Simulation summary

formula; case; theory; remark; result
the aqueous oxidation of the Si-H bond of SiH2(SiH3)-H (a cluster model of silicon) by H2SO5; 3 further explicit waters, etchant at 1 mol/L, its parts already together, one-step oxidation; ωB97M-V/C-PCM//B3LYP-D4; this method missed its lab check; "G_rel of the reactant complex (RC) at 25 °C, with the infinitely separated reactants set to zero 33.6 kJ mol⁻¹; ΔG(separated reactants → product complex) at 25 °C -402.1 kJ mol⁻¹"
reaction of HF2⁻ with Si(OH)3-CH2F in water that breaks the Si-C bond (cluster model of an as-made or post-plasma low-k film); extra explicit waters: 3, etchant: 1 M, mechanism: associative; ωB97M-V/C-PCM//B3LYP-D4; this method missed its lab check; "G_rel of the reactant complex (RC) at 25 °C, with the infinitely separated reactants set to zero 5.7 kJ mol⁻¹; Gibbs free energy of the first transition state (Si-F bond formation and H transfer) relative to the separated reactants at 25 °C 39.9 kJ mol⁻¹; free energy of the adduct intermediate relative to the isolated reactants at 25 °C 29.0 kJ mol⁻¹; ΔG_TS2 relative to the free reactants (Si-C breaking with H transfer, T = 25 °C) 136.7 kJ mol⁻¹; ΔG(separated reactants → product complex) at 25 °C -111.1 kJ mol⁻¹"
aqueous-phase Si–H bond scission by H2O with NH3 assistance in the Si model cluster Si(SiH3)2(OH)-H; extra explicit waters: 3, etchant: 1 M, mechanism: associative; PBE0-D3(BJ)/SMD//B3LYP-D4; this method missed its lab check; "G_rel of the reactant complex (RC) at 25 °C, with the infinitely separated reactants set to zero 8.4 kJ mol⁻¹; Gibbs free energy of the first transition state (Si-O bond formation and H transfer) relative to the separated reactants at 25 °C 44.9 kJ mol⁻¹; relative free energy ΔG of the adduct IM1 at 25 °C (separated reactants taken as zero) 42.6 kJ mol⁻¹; ΔG(IM2) relative to isolated reactants (bond cleaved, new group on central atom, T = 25 °C) 53.0 kJ mol⁻¹; ΔG(separated reactants → product complex) at 25 °C -48.5 kJ mol⁻¹"
attack of two HF on the Si–O bond of Si(NH2)2(OH)–OSiH3 (SiON cluster model) in water; 3 additional explicit water molecules, 1 M preassociated etchant, associative pathway; LC-ωPBE-D3(BJ)/SMD//B3LYP-D4; this method missed its lab check; "G_rel of the reactant complex (RC) at 25 °C, with the infinitely separated reactants set to zero -12.5 kJ mol⁻¹; Gibbs free energy of the first transition state (Si-F bond formation and H transfer) relative to the separated reactants at 25 °C 13.8 kJ mol⁻¹; relative free energy ΔG of the adduct IM1 at 25 °C (separated reactants taken as zero) -43.5 kJ mol⁻¹; G(TS2, 2 H transfers) − G(separated reactants) at 25 °C -35.6 kJ mol⁻¹; G(INT2, adduct) − G(separated reactants) at 25 °C -75.0 kJ mol⁻¹; ΔG(TS3) vs. separated reactants (Si–O formation, H transfer, 25 °C) -29.4 kJ mol⁻¹"
Ge-Ge bond cleavage in Ge(OH)F2-GeH3 (a cluster model of germanium) by OH⁻ in aqueous solution; extra explicit waters: 3, etchant: 1 M, mechanism: associative; LC-ωPBE-D3(BJ)/SMD//B3LYP-D4; this method missed its lab check; "G_rel of the reactant complex (RC) at 25 °C, with the infinitely separated reactants set to zero -0.4 kJ mol⁻¹; free energy of TS1 with respect to the isolated reactants at 25 °C (Ge–O formation with 2 H transfers) 27.7 kJ mol⁻¹; relative free energy ΔG of the adduct IM1 at 25 °C (separated reactants taken as zero) -41.3 kJ mol⁻¹; G(TS2) − G(separated reactants) for the Ge–Ge bond-breaking step at 25 °C 97.8 kJ mol⁻¹; ΔG(IM2) relative to isolated reactants (bond cleaved, new group on central atom, T = 25 °C) 88.4 kJ mol⁻¹; G(TS3, H transfer) − G(isolated reactants) at 25 °C 89.7 kJ mol⁻¹"
reaction Si(SiH3)(OH)2-SiH3 + F⁻ (Si-Si cleavage, aqueous, Si cluster model); extra explicit waters: 4, etchant: 1 M, mechanism: associative; ωB97M-V/C-PCM//B3LYP-D4; this method missed its lab check; "G_rel of the reactant complex (RC) at 25 °C, with the infinitely separated reactants set to zero 4.1 kJ mol⁻¹; Gibbs free energy change at 25 °C from the separated reactants to transition state 1 (Si-F bond-forming step) 35.9 kJ mol⁻¹; relative free energy ΔG of the adduct IM1 at 25 °C (separated reactants taken as zero) 18.9 kJ mol⁻¹; G(TS2) − G(separated reactants) for the Si–Si bond-breaking step at 25 °C 28.1 kJ mol⁻¹; ΔG(IM2) relative to isolated reactants (bond cleaved, new group on central atom, T = 25 °C) 11.7 kJ mol⁻¹; ΔG(separated reactants → product complex) at 25 °C -94.2 kJ mol⁻¹"
acid hydrolysis of the Ge–O bond in Ge(OH)3-OSiH3 (a cluster model of SiGe oxide) with aqueous H3O⁺; extra explicit waters: 2, etchant: 1 M, mechanism: associative; PBE0-D3(BJ)/SMD//B3LYP-D4; "this method missed its lab check; probably too high, as the hydronium must stay beside the bond"; "G_rel of the reactant complex (RC) at 25 °C, with the infinitely separated reactants set to zero 19.1 kJ mol⁻¹; relative free energy ΔG of the adduct IM1 at 25 °C (separated reactants taken as zero) 42.0 kJ mol⁻¹; Gibbs energy ΔG of transition state 2 (transfer of hydrogen) relative to the infinitely separated reactants at 25 °C 58.4 kJ mol⁻¹; G(INT2, adduct) − G(separated reactants) at 25 °C 46.5 kJ mol⁻¹; Gibbs free energy of TS3 (Ge-O bond cleavage and H transfer) relative to the separated reactants at 25 °C 51.9 kJ mol⁻¹; ΔG(separated reactants → product complex) at 25 °C 33.0 kJ mol⁻¹"
AlCl2(H2O)–PH2 + H3O⁺(aq) (Al–P acid hydrolysis, AlP cluster model); 3 additional explicit water molecules, 1 M etchant, hydrolysis; ωB97M-V/SMD//B3LYP-D4; "this method missed its lab check; includes the metal's uptake of water; the metal may hold too few waters"; "G_rel of the reactant complex (RC) at 25 °C, with the infinitely separated reactants set to zero 20.6 kJ mol⁻¹; Gibbs free energy of the first transition state (H transfer) relative to the separated reactants at 25 °C 46.0 kJ mol⁻¹; G_rel of the intermediate (bond retained, no new ligand but H₂O on the metal, T = 25 °C, isolated reactants as zero) -72.4 kJ mol⁻¹; ΔG(separated reactants → product complex) at 25 °C -99.7 kJ mol⁻¹"